Computed values

When a neutral selenium monovacancy in BiAgOSe (P4/nmm) (32-atom cell, from the pure elements) is calculated with HSE06 (remark: doubtful: it includes the strain energy of another functional's geometry), the defect formation energy is 1.8 eV.